First-principles data

formula & symmetry & theory & colour CIELAB (L*) & colour CIELAB (a*) & colour CIELAB (b*) & colour CIELAB (C*) \\
\hline
ZrTi2Ni9 & R3m & DFT (r2SCAN) & 84 & -2 & 0.00 & 2 \\
Cu2Au8Ga & C2/m & DFT (r2SCAN) & 84 & 3 & 13 & 13 \\
Sc2Mg2CuAuZn2 & P-4m2 & DFT (r2SCAN) & 72 & 8 & 11 & 13 \\
Mg2Pd5In & Pbam & DFT (r2SCAN) & 83 & 1 & 3 & 3 \\
Ag9InGa2 & P4/mmm & DFT (r2SCAN) & 95 & -5 & 15 & 16 \\
YCoCuSi2 & I-4m2 & DFT (r2SCAN) & 73 & 8 & 2 & 8 \\
Ru2Ga & I4/mmm & DFT (r2SCAN) & 81 & 1 & -4 & 4 \\
Y4Rh9Si5 & R-3m & DFT (r2SCAN) & 83 & -4 & 12 & 13 \\
MgIn4SnS8 & R3m & DFT (r2SCAN) & 55 & 2 & -9 & 9 \\
BiSn2S4 & R-3m & r2SCAN+rVV10 & 73 & -4 & 0.00 & 4 \\
Pt7SnSi2 & I4/mmm & DFT (r2SCAN) & 80 & -3 & 3 & 4 \\
ZrCoRhGa & F-43m & DFT (r2SCAN) & 74 & -3 & -1 & 4 \\
PuIn3 & Pm-3m & DFT (r2SCAN) & 86 & 0.00 & 3 & 3 \\
Mo2P3 & P-6m2 & DFT (r2SCAN) & 71 & 2 & -2 & 3 \\
Ca2Zn2Al & C2/m & DFT (r2SCAN) & 84 & 0.00 & 4 & 4 \\
YScRh2 & Fm-3m & DFT (r2SCAN) & 73 & 2 & 20 & 20 \\
Sr2CuAuAs2 & P-6m2 & DFT (r2SCAN) & 74 & -4 & 0.00 & 4 \\
Y2InSe & Cmcm & r2SCAN+rVV10 & 70 & -3 & 9 & 10 \\
Mg16GaAl12 & I-43m & DFT (r2SCAN) & 94 & 0.00 & 0.00 & 0.00 \\
ScZnGe2 & I4/mmm & DFT (r2SCAN) & 80 & -1 & 0.00 & 1 \\
Sc3Ru4In & R-3m & DFT (r2SCAN) & 69 & -1 & -4 & 4 \\
La4RuRh & C2/c & DFT (r2SCAN) & 75 & 1 & 1 & 1 \\
Y5SnS5 & C2/m & r2SCAN+rVV10 & 57 & 5 & 4 & 6 \\
Y2CoGa4Ge2 & I4/mmm & DFT (r2SCAN) & 75 & 2 & -1 & 2 \\